Computed values

According to HISS, cubic Fe7InN2 (iron indium nitride) in Fm-3m, No. 225 (+0.75% biaxial strain in the (001) plane) (remark: doubtful) has a net spin moment of 1.77 Bohr magnetons per atom.

According to HISS, FePtNi14 in Amm2 (-1.5% biaxial strain in the (100) plane) has a net spin moment of 0.94 Bohr magnetons per atom.

At the rVV10 level, triclinic C8H24Cl2CuN4O8 in P-1, No. 2 shows a net spin moment of 0.02 Bohr magnetons per atom.

At the DFT-r2SCAN level, rhombohedral KReBr6 (potassium rhenium bromide) in R-3, No. 148 (-3% biaxial strain in the (0001) plane) shows a net spin moment of 0.25 Bohr magnetons per atom.

According to BEEF-vdW, orthorhombic W-Co compound W5Co in Cmmm, No. 65 (-2.25% uniaxial strain along [100], other dimensions held) has a net spin moment of 0.27 Bohr magnetons per atom.

At the DFT-HSE06 level, rhombohedral NaSmSe2 (sodium samarium selenide) in R-3m, No. 166 shows a net spin moment of 1.25 Bohr magnetons per atom.

According to rev-vdW-DF2, trigonal disodium hexafluoroiridate in P-31m, No. 162 (at 15 GPa) has a net spin moment of 0.11 Bohr magnetons per atom.

According to TPSS, tetragonal Cr-Mn-Pd compound CrMnPd6 in P4/mmm, No. 123 (on the lattice of CrMnNi6) has a net spin moment of 0.74 Bohr magnetons per atom.

At the DFT-HSE06 level, tetragonal Ca3V2O7 (calcium vanadium oxide) in I4/mmm, No. 139 (on the lattice of Sr3V2O7) shows a net spin moment of 0.17 Bohr magnetons per atom.

According to AM05, CrPt2Al in P4/mmm (on the lattice of CrPt2Ga) has a net spin moment of 0.00 Bohr magnetons per atom.

At the DFT-r2SCAN level, orthorhombic V-Co-Ga compound VCo5Ga6 in Immm, No. 71 shows a net spin moment of 0.37 Bohr magnetons per atom.

According to PBEsol+U+SOC, tetragonal Gd-Sn compound GdSn3 in P4/mmm, No. 123 (-0.5% uniaxial strain along [110]) has a net spin moment of 0.00 Bohr magnetons per atom.

At the HISS level, rhombohedral Mn-Pt-Fe compound Mn3Pt2Fe3 in R-3m, No. 166 (at 4.5 GPa) (remark: not the ground state; doubtful: the cells may be in different spin or electronic states, so their differences needn't come from the stated change) shows a net spin moment of 2.81 Bohr magnetons per atom.

According to DFT-HSE06, monoclinic MnPt2Se6 (manganese platinum selenide) in C2/m, No. 12 (spins ferromagnetic) has a net spin moment of 0.33 Bohr magnetons per atom.

At the PBEsol+SOC level, Mn2MoS2Se4 in P3m1 shows a net spin moment of 0.49 Bohr magnetons per atom.

According to DFT-r2SCAN, tetragonal Mn-Pt-Pd-Ni compound Mn2PtPdNi2 in P4/mmm, No. 123 (at 6 GPa) has a net spin moment of 1.66 Bohr magnetons per atom.

According to DFT (LDA), TiVCr2N4 in Pmmm (at 6 GPa) has a net spin moment of 0.49 Bohr magnetons per atom.

At the rVV10 level, orthorhombic FeTeMoO6 in P2_12_12, No. 18 (remark: not the ground state) shows a net spin moment of 0.44 Bohr magnetons per atom.

At the DFT-PBEsol level, Ni8CuAg in P4/m (on the lattice of Pt8CuAg) shows a net spin moment of 0.52 Bohr magnetons per atom.

At the DFT-PBEsol level, Mn2Al3Ga3 in C222 (+2.4% biaxial strain in the (001) plane, other dimensions held) shows a net spin moment of 0.48 Bohr magnetons per atom.

At the DFT-PBEsol level, monoclinic Co-Pt-Cu compound Co3PtCu4 in P2/m, No. 10 shows a net spin moment of 0.61 Bohr magnetons per atom.

According to PBEsol+SOC, tetragonal Mn-Ni-In compound Mn2NiIn3 in P4/mmm, No. 123 has a net spin moment of 1.00 Bohr magnetons per atom.

At the DFT-HSE06 level, rhombohedral CuGeF6 in R-3, No. 148 shows a net spin moment of 0.12 Bohr magnetons per atom.

At the HSE12s level, monoclinic Co-Ag-Cu compound CoAgCu6 in P2/m, No. 10 shows a net spin moment of 0.25 Bohr magnetons per atom.

At the DFT-PBEsol level, tetragonal MgFeO2 (magnesium iron oxide) in P4/mmm, No. 123 shows a net spin moment of 1.00 Bohr magnetons per atom.

At the DFT-PBEsol level, ScMnNS in P4/mmm shows a net spin moment of 0.91 Bohr magnetons per atom.

At the DFT-r2SCAN level, MnSn6 in Cmcm (at 3 GPa) shows a net spin moment of 0.50 Bohr magnetons per atom.

According to MS0, CrMnPt4Al2 in P4mm has a net spin moment of 0.00 Bohr magnetons per atom.

At the r2SCAN+SOC level, cubic Ba2MnNbO6 (barium manganese niobium oxide) in Fm-3m, No. 225 (remark: not the ground state) shows a net spin moment of 0.40 Bohr magnetons per atom.

According to OFR2, orthorhombic Co-Pt-Fe compound Co4PtFe in Pmm2, No. 25 has a net spin moment of 1.65 Bohr magnetons per atom.

At the DFT-r2SCAN level, rhombohedral Fe-Cu-Au compound FeCu2Au in R-3m, No. 166 (on the lattice of FePd2Au) shows a net spin moment of 0.78 Bohr magnetons per atom.

At the optPBE-vdW level, orthorhombic Hf2WTiO8 (hafnium tungsten titanium oxide) in C222, No. 21 shows a net spin moment of 0.13 Bohr magnetons per atom.